Simulation summary

[B3LYP-D4/C-PCM] first transition state in the aqueous cleavage of the Si-Si bond of Si(AsH2)(SiH3)(OH)-SiH3 (a cluster model of silicon with arsenic) by HF, 3 further explicit waters, etchant at 1 mol/L, associative path; at this point: Si-F forms and 2 H transfers: length of the Si–Si bond to the leaving group = 2.348 angstrom, magnitude of the imaginary frequency ν‡ = 414 cm-1, Si···F distance for the bond being formed = 1.948 angstrom, angle between the forming bond and the leaving-group bond = 90 deg
[B3LYP-D4/C-PCM] second transition state in the aqueous oxidation of the Si-Si bond of Si(OSiH3)(SiH3)2-SiH3 (a cluster model of silicon under its native oxide) by H2O2, 3 further explicit waters, etchant at 1 mol/L, multistep oxidation; at this point: Si-O forms, Si-Si breaks, O-O breaks and H transfer: length of the Si–Si bond to the leaving group = 2.521 angstrom, magnitude of the imaginary frequency ν‡ = 416 cm-1
[B3LYP-D4/C-PCM] second intermediate in the aqueous cleavage of the Si-Si bond of SiH2(OH)-SiF3 (a cluster model of silicon) by HF2⁻, 3 further explicit waters, etchant at 1 mol/L, associative path; at this point: with the bond broken and a new group on the center: length of the Si–Si bond to the leaving group = 5.418 angstrom, silicon–fluorine distance in the new bond = 1.628 angstrom, angle subtended at the central atom by the added group and the leaving group = 45 deg
[B3LYP-D4/C-PCM] second intermediate in the aqueous cleavage of the Si-Si bond of Si(SiH3)2(OH)-SiH3 (a cluster model of silicon) by OH⁻, 1 further explicit water, etchant at 1 mol/L, associative path; at this point: with the bond broken and a new group on the center: length of the Si–Si bond to the leaving group = 4.029 angstrom